Computed values

compound  space group  case  method  remark  γ_surf [J/m²]
(110) orthorhombic BaBi₂Sn surface  Cmcm  9.0 Å film  HSE  doubtful: it includes the strain energy of another functional's geometry  0.5
(010) monoclinic strontium sulphite surface  P2₁/m  5.3 Å film  r²SCAN  -  0.6
(100) monoclinic ordered InP₀.₆As₀.₄ surface  C2  18.8 Å film  SevenNet-l3i5+D3(BJ) (machine-learned potential)  -  0.9
(100) tetragonal CsNa₂S₄Ta surface  I-42m  14.4 Å film  LDA  doubtful: it includes the strain energy of another functional's geometry  0.3
(010) orthorhombic iron tetraphosphide surface  C222₁  10.1 Å film  GGA-PBEsol  -  2.0
BaPdGe2  R-3m  (11-20) surface, 12.8 Å film  MACE-MPA-0 (machine-learned potential)  -  0.6
(001) tetragonal Ge₂NiPd₂Ru surface  P4₂/nmc  6.4 Å film  GGA-PBEsol  -  1.4
(11-20) hexagonal IrMn₂N surface  P-6m2  6.6 Å film  MACE-MPA-0 (machine-learned potential)  -  2.4
LaZn4  Cmcm  (110) surface, 10.6 Å film  SevenNet-l3i5 (machine-learned potential)  doubtful  0.7
(001) triclinic As₂Co₂CuO₈ surface  P-1  18.7 Å film  r²SCAN  -  0.5
(100) tetragonal CoGeIrTi surface  I-4m2  5.8 Å film  r²SCAN  -  2.4
(10-10) hexagonal GdPdSb surface  P6₃mc  3.9 Å film  HSE  doubtful: it includes the strain energy of another functional's geometry  1.3